DFT results

crystal  system  functional  remark  result
reaction Mo((CH3)3CN)2(N(CH3)2)2(g) + 2/3 (CH3)2NNH2(g) → Mo(s) + 8/3 CH3C(CH3)NH(g) + 5/3 HN(CH3)2(g) + CH3NCH2(g)  -  rev-vdW-DF2  this method missed its lab check, putting depositions too far uphill  electronic energy change of the reaction, ΔE 1.82 eV; thermodynamic driving force as ΔG of reaction at 200 °C, each gas at 1 bar -1.36 eV; thermodynamic driving force as ΔG of reaction at 300 °C, each gas at 1 bar -1.97 eV; thermodynamic driving force as ΔG of reaction at 400 °C, each gas at 1 bar -2.58 eV
a free-standing (11-20) film of 3 cation layers cut from α (corundum, R-3c) Al2O3  indexed on a 4.8 × 4.8 × 13.0 Å cell, bare  r2SCAN+rVV10  not checked against measurements; it may have no barrier to the lower form; only metastable; the k-mesh can miss a band edge  bulk-referenced electron affinity (average of the two surfaces) 1.74 eV
scandium-doped wurtzite AlN (25% of cation sites) with dopants only in alternate basal planes  Al36Sc12N48 supercell, zero stress  LDA  -  a-axis lattice parameter 3.194 Å; lattice constant c 4.993 Å
Al0.67Sc0.33N (wurtzite), La content 16.7% of cation sites  zero external stress, random alloy modelled by one Al24Sc16La8N48 SQS  HSE  the same calculation in r2SCAN+rVV10 missed its lab check  ε∞ perpendicular to c 5.41; high-frequency dielectric constant parallel to the c axis 5.52